At the HISS+SOC level, the (11$\bar{2}$0) facet of ordered MgS$_{0.5}$Te$_{0.5}$ (space group R3m, No. 160) (10.6 Å film) shows an ionization potential of 6.17 eV.
At the PBEsol+D3 level, a thin film exposing the (001) face of AgCsCl$_2$ (about 11 Å thick) shows an ionization potential of 5.27 eV.
According to PBEsol, the (001) surface of NaRuBi2O6 (space group P21/c) (4.0 Å film) (remark: not the ground state) has an ionization potential of 4.06 eV.
According to LDA, the (11-20) surface of KInSbH (space group R3m) (6.8 Å film) has an ionization potential of 3.99 eV.
According to LDA, the (001) surface of Y2Te3 (space group Fddd) (6.4 Å film) has an ionization potential of 5.01 eV.
According to r2SCAN, a thin film exposing the (10$\bar{1}$1) face of strontium oxide (about 15 Å thick) has an ionization potential of 4.66 eV.
According to LDA, the (10-10) surface of YAuO2 (space group P63/mmc) (15.3 Å film) has an ionization potential of 5.67 eV.
According to r2SCAN, the (11$\bar{2}$0) facet of SnPbPo$_2$ (space group R$\bar{3}$m, No. 166) (9.2 Å film) has an ionization potential of 4.52 eV.
At the HSE06 level, the (100) facet of CuScOS (space group P4/nmm, No. 129) (12.6 Å film) shows an ionization potential of 4.91 eV.
According to HSE06, the (010) facet of Ag$_2$CaGeF$_8$ (space group Cmmm, No. 65) (11.4 Å film) has an ionization potential of 7.59 eV.
According to N12-SX, the (001) facet of ordered Sr$_{0.8}$Ca$_{0.2}$O (space group I4/m, No. 87) (10.1 Å film) has an ionization potential of 4.26 eV.
At the HSE06 level, a thin film exposing the (010) face of VCa$_2$O$_4$ (about 14 Å thick (on the ordered crystal's own axes), with Pb for the outermost Ca) shows an ionization potential of 5.21 eV.
At the vdW-DF-cx level, a 2D slab of Zr$_3$S$_2$Se$_4$ shows an ionization potential of 5.74 eV.
At the r2SCAN level, the (010) facet of ordered In$_{0.6}$Al$_{0.4}$P$_{0.6}$Sb$_{0.4}$ (space group Cm, No. 8) (4.2 Å film) shows an ionization potential of 5.55 eV.
According to AM05, the (11$\bar{2}$0) facet of YLaAsSb (space group R3m, No. 160) (4.3 Å film) has an ionization potential of 3.88 eV.
According to HSE06, the (010) surface of BaAg2VS4 (space group I222) (7.0 Å film) has an ionization potential of 5.94 eV.
At the PBEsol level, the (11$\bar{2}$0) facet of ordered AlP$_{0.25}$As$_{0.75}$ (space group P3m1, No. 156) (6.0 Å film) shows an ionization potential of 5.52 eV.
According to r2SCAN, the (100) facet of SnCdRb$_2$Te$_4$ (space group I$\bar{4}$2m, No. 121) (8.8 Å film) has an ionization potential of 5.58 eV.
According to BEEF-vdW, the (010) surface of CdZn2O3 (space group Cc) (15.1 Å film) has an ionization potential of 5.78 eV.
At the HSEsol level, the (11$\bar{2}$0) facet of BiHgRbBr$_6$ (space group P312, No. 149) (11.0 Å film) shows an ionization potential of 7.36 eV.
According to HSE06, the (11$\bar{2}$0) facet of AuK$_2$Cs$_3$As$_2$ (space group R$\bar{3}$m, No. 166) (8.9 Å film) has an ionization potential of 2.40 eV.
According to HSE06, the (010) facet of ordered Sc$_{0.75}$Ga$_{0.25}$N (space group C2/m, No. 12) (4.7 Å film) has an ionization potential of 4.05 eV.
At the r2SCAN level, the (11$\bar{2}$0) facet of ordered Mg$_{0.5}$Cd$_{0.25}$Hg$_{0.25}$Se (space group P3m1, No. 156) (6.4 Å film) shows an ionization potential of 6.01 eV.
At the HSE06 level, the (100) facet of ordered ZnSe$_{0.2}$Te$_{0.8}$ (space group I$\bar{4}$m2, No. 119) (8.5 Å film) shows an ionization potential of 5.77 eV.